Calculated properties

According to LAK on r2SCAN geometries, the metal with the most spin at an O vacancy holding one H (charge 0; with one electron trapped on metals) in amorphous multicomponent oxide with In, Ga and Zn cations in a mole ratio of 1:3:6 (remark: not checked against measurements; a learned potential made the glass; the isotropic part lacks core polarization; such forms are almost never the stable ones; some sites may ionize in a larger cell) has an isotropic ⁶⁹Ga hyperfine coupling (mean over 9 sites where that is Ga) of 1869 MHz, an isotropic ⁶⁹Ga hyperfine coupling (lowest of 9 sites where that is Ga) of 1037 MHz, an isotropic ⁶⁹Ga hyperfine coupling (highest of 9 sites where that is Ga) of 2738 MHz and a scatter (1σ) of the isotropic ⁶⁹Ga hyperfine coupling (over 9 sites where that is Ga) of 721 MHz.

According to LAK on r2SCAN geometries, a Ga atom (neighbours O at 1.82, 1.86, 1.99 and 2.03 Å; nearest metal Ga at 2.81 Å; 1.82 Å from the defect) at an O vacancy (charge +1; the missing O was bonded to 3 Ga; nearest metals Ga at 1.6 Å, Ga at 1.8 Å, Ga at 2.1 Å, Ga at 3.2 Å and Ga at 3.9 Å) in amorphous indium gallium oxide with an atomic In:Ga ratio of 1:5 (remark: not checked against measurements; a learned potential made the glass; the isotropic part lacks core polarization; this form is never the stable one in HSE06) has a ⁶⁹Ga Fermi-contact hyperfine constant of 604 MHz, a principal value of A(⁶⁹Ga) with the smallest magnitude of 563 MHz, a principal ⁶⁹Ga HFCC (middle in magnitude) of 564 MHz and a ⁶⁹Ga HFC tensor principal value of greatest magnitude of 683 MHz.

According to HSE06 on r2SCAN geometries, a Ga atom (neighbours O at 1.87, 1.88, 1.89 and 2.28 Å; H at 1.69 Å; nearest metal Ga at 2.83 Å; 1.69 Å from the defect) at an O vacancy holding one H (charge 0; as H on metal; the missing O was bonded to 3 Ga; nearest metals Ga at 1.7 Å, Ga at 2.0 Å, Ga at 2.2 Å, Ga at 3.0 Å and Ga at 3.4 Å) in amorphous-phase Ga₂O₃ (remark: not checked against measurements; a learned potential made the glass; this method's Ga and In couplings were 30 to 70% too small in two measured radicals; the isotropic part lacks core polarization; this form is never the stable one in HSE06) has a ⁶⁹Ga Fermi-contact hyperfine constant of 715 MHz, a principal value of A(⁶⁹Ga) with the smallest magnitude of 687 MHz, a principal ⁶⁹Ga HFCC (middle in magnitude) of 690 MHz and a ⁶⁹Ga HFC tensor principal value of greatest magnitude of 767 MHz.

At the HSE06 on r2SCAN geometries level, a Ga atom (neighbours O at 1.82, 1.82 and 1.83 Å; nearest metal Zn at 2.75 Å; 2.15 Å from the defect) with the most spin in its sphere at an O vacancy (charge +1; the missing O was bonded to 1 In, 1 Ga and 1 Zn; nearest metals Zn at 1.7 Å, Ga at 2.1 Å, In at 2.5 Å, Ga at 3.2 Å and Ga at 3.5 Å) in InGaZnO₄ (amorphous, quench rate = 270 K/ps) (remark: not checked against measurements; a learned potential made the glass; this method's Ga and In couplings were 30 to 70% too small in two measured radicals; the isotropic part lacks core polarization; this form is never the stable one in HSE06) shows a ⁶⁹Ga Fermi-contact hyperfine constant of 1091 MHz, a principal value of A(⁶⁹Ga) with the smallest magnitude of 1027 MHz, a principal ⁶⁹Ga HFCC (middle in magnitude) of 1028 MHz and a ⁶⁹Ga HFC tensor principal value of greatest magnitude of 1217 MHz.

At the r2SCAN level, a Ga atom (neighbours O at 1.81, 1.85, 1.91 and 1.98 Å; nearest metal Zn at 2.95 Å; 2.09 Å from the defect) at an O vacancy (charge +1; the missing O was bonded to 2 Ga and 1 Zn; nearest metals Ga at 1.8 Å, Ga at 2.1 Å, Zn at 2.4 Å, Ga at 2.8 Å and Ga at 3.2 Å) in amorphous gallium zinc oxide with an atomic Ga:Zn ratio of 5:1 (remark: not checked against measurements; a learned potential made the glass; this method's Ga and In couplings were 30 to 70% too small in two measured radicals; the isotropic part lacks core polarization; this form is never the stable one in HSE06) shows a ⁶⁹Ga Fermi-contact hyperfine constant of 173 MHz, a principal value of A(⁶⁹Ga) with the smallest magnitude of 167 MHz, a principal ⁶⁹Ga HFCC (middle in magnitude) of 168 MHz and a ⁶⁹Ga HFC tensor principal value of greatest magnitude of 184 MHz.

At the LAK on r2SCAN geometries level, a Ga atom (neighbours O at 1.81, 1.84, 1.84 and 1.87 Å; nearest metal Ga at 3.00 Å; 4.94 Å from the defect) at an O vacancy (charge +1; the missing O was bonded to 2 Ga and 1 Zn; nearest metals Ga at 1.8 Å, Zn at 2.5 Å, Ga at 2.7 Å, Zn at 3.6 Å and Ga at 3.7 Å) in amorphous gallium zinc oxide with an atomic Ga:Zn ratio of 1:1 (remark: not checked against measurements; a learned potential made the glass; the isotropic part lacks core polarization; this form is never the stable one in HSE06) shows a ⁶⁹Ga Fermi-contact hyperfine constant of 59.7 MHz, a principal value of A(⁶⁹Ga) with the smallest magnitude of 55.9 MHz, a principal ⁶⁹Ga HFCC (middle in magnitude) of 56.4 MHz and a ⁶⁹Ga HFC tensor principal value of greatest magnitude of 66.7 MHz.

At the HSE06 on r2SCAN geometries level, a Ga atom (neighbours O at 1.80, 1.85 and 1.86 Å; nearest metal In at 2.95 Å; 1.65 Å from the defect) with the most spin in its sphere at an O vacancy (charge +1; the missing O was bonded to 2 In and 1 Ga; nearest metals Ga at 1.7 Å, In at 1.9 Å, In at 2.7 Å, Ga at 3.1 Å and Ga at 3.2 Å) in amorphous In-Ga oxide (In:Ga = 1:1) (remark: not checked against measurements; a learned potential made the glass; this method's Ga and In couplings were 30 to 70% too small in two measured radicals; the isotropic part lacks core polarization; this form is never the stable one in HSE06) shows a ⁶⁹Ga Fermi-contact hyperfine constant of 1328 MHz, a principal value of A(⁶⁹Ga) with the smallest magnitude of 1262 MHz, a principal ⁶⁹Ga HFCC (middle in magnitude) of 1265 MHz and a ⁶⁹Ga HFC tensor principal value of greatest magnitude of 1456 MHz.

At the r2SCAN level, a Ga atom (neighbours O at 1.80, 1.83 and 1.87 Å; nearest metal Zn at 2.75 Å; 1.88 Å from the defect) with the most spin in its sphere at an O vacancy (charge +1; the missing O was bonded to 1 In, 1 Ga and 2 Zn; nearest metals Zn at 1.8 Å, Ga at 1.9 Å, In at 2.2 Å, Zn at 2.4 Å and In at 3.4 Å) in amorphous In-Ga-Zn oxide (In:Ga:Zn = 1:1:2) (remark: not checked against measurements; a learned potential made the glass; it may ionize in a larger cell; this method's Ga and In couplings were 30 to 70% too small in two measured radicals; the isotropic part lacks core polarization; this form is never the stable one in HSE06) shows a ⁶⁹Ga Fermi-contact hyperfine constant of 938 MHz, a principal value of A(⁶⁹Ga) with the smallest magnitude of 885 MHz, a principal ⁶⁹Ga HFCC (middle in magnitude) of 888 MHz and a ⁶⁹Ga HFC tensor principal value of greatest magnitude of 1040 MHz.